Simulation summary

Formula  Symmetry  experiment  Method  Result
Zn2BeTe3  Cmc21  -  r2SCAN+rVV10  density 5.55 g/cm³; formation energy with respect to competing phases 9 meV/atom; E_coh 2.96 eV per atom
Be2SnGeP4  Pmn21  -  r2SCAN meta-GGA  density 3.70 g/cm³; formation energy with respect to competing phases 19 meV/atom; E_coh 3.84 eV per atom
rock salt SnSe  Fm-3m, #225  SnSe (Pnma): density 6.2 g/cm³  HSE06 hybrid DFT  density 6.06 g/cm³; formation energy with respect to competing phases 41 meV/atom
B2SbP  I-42d, #122  -  r2SCAN meta-GGA  density 4.99 g/cm³; formation energy with respect to competing phases 284 meV/atom; E_coh 4.59 eV per atom
PdTe2  Pnnm, #58  PdTe2 (CdI2 type, P-3m1): density 8.29 g/cm³ (polycrystal)  r2SCAN meta-GGA  density 7.74 g/cm³; formation energy with respect to competing phases 53 meV/atom; E_coh 3.16 eV per atom; density of states at the Fermi energy 0.50 per eV per atom
Ba2Ge  Fm-3m  -  r2SCAN meta-GGA  density 4.47 g/cm³; formation energy with respect to competing phases 37 meV/atom; E_coh 3.25 eV per atom
LiNi2Al  Fm-3m, #225  -  r2SCAN meta-GGA  density 5.64 g/cm³; formation energy with respect to competing phases 20 meV/atom; E_coh 3.98 eV per atom; density of states at the Fermi energy 0.34 per eV per atom
DyBiO3  R3c, #161  -  HSE06 hybrid DFT  density 8.52 g/cm³; formation energy with respect to competing phases 45 meV/atom
LiSc2O3  Cmmm, #65  -  r2SCAN meta-GGA  density 3.94 g/cm³; formation energy with respect to competing phases 26 meV/atom; E_coh 6.24 eV per atom; density of states at the Fermi energy 0.21 per eV per atom
InS  Pnnm  density 5.2 g/cm³ (orthorhombic, 298 K)  r2SCAN meta-GGA  density 4.91 g/cm³; formation energy with respect to competing phases -37 meV/atom; E_coh 3.38 eV per atom
LaInN2  R-3m  -  r2SCAN meta-GGA  density 7.61 g/cm³; formation energy with respect to competing phases 103 meV/atom; E_coh 4.69 eV per atom
CuBe2BS4  I-4, #82  -  r2SCAN meta-GGA  density 3.20 g/cm³; formation energy with respect to competing phases 39 meV/atom; E_coh 4.48 eV per atom